Within r2SCAN+rVV10, a short-circuited metal-insulator-metal stack (metal: W(110), insulator: wurtzite Al₀.₆₇Sc₀.₃₃N(0001)) (8 cation planes thick, ordered alloy with zigzag chains of the rarer cation, bcc W strained to fit the film, abrupt single-domain model, with 1 N added for each outermost cation at its top interface, polarized toward the top interface, at the interface that the polarization points away from) (remark: not checked against measurements) is found to have an areal density of contacts from the film's Sc to the electrode's W of 15.7 per nm², a shortest length of contacts from the film's Sc to the electrode's W of 2.70 Å and a mean length of contacts from the film's Sc to the electrode's W of 3.31 Å.